Within r2SCAN ΔSCF on r2SCAN+rVV10 geometries, a surface Hf atom (bonded to 7 O; 1.6 Å below the adsorbate-free surface's top heavy atom) beside intact adsorbed CO on hydroxylated monoclinic HfO2(-111), with 2.3 terminal OH and 2.3 bridging OH per nm² (coverage 0.76 per nm²) (remark: its lab check passed, but had no case like this; less sure for a transition metal in a compound) is found to have a Hf 4f7/2 chemical shift referenced to the substrate's own Hf 4f7/2 line of 0.32 eV, a Hf 4f7/2 core-level shift excluding final-state screening, relative to the same line of the substrate of 0.19 eV and a Hf 4f7/2 core-level shift from the substrate line (final-state part only) of 0.13 eV.